Simulation summary

HfSSe(Se-Hf-S)/HfS2 in AbC BcA stacking, HfSSe on top and its atoms listed from the bottom (sites lettered from the bottom, anions in capitals, strained to a common lattice) was studied in rev-vdW-DF2 (remark: not checked against measurements), where its valence band edge Ev relative to the vacuum above the top surface equals -5.828 eV and its EC − E_vac,top equals -5.344 eV. a 6-layer WS2 slab in AbA CaC AbA BcB CaC AbA registry (sites lettered from the bottom, anions in capitals) was studied in DFT-LDA (remark: not checked against measurements), where its valence band edge Ev relative to the vacuum above the top surface equals -5.395 eV and its EC − E_vac,top equals -4.558 eV. a bilayer of α-In2Se3-type In2S3 (fourfold side up) on α-In2Se3-type In2S3 (fourfold side down) in AbBcA BaCcB stacking (under a vertical pressure of 8 GPa, sites lettered from the bottom, anions in capitals) was studied in DFT-LDA (remark: not checked against measurements; a layer's own planes slip at some shifts, so it may keep its form only by symmetry), where its valence band edge Ev relative to the vacuum above the top surface equals -4.881 eV and its EC − E_vac,top equals -4.510 eV.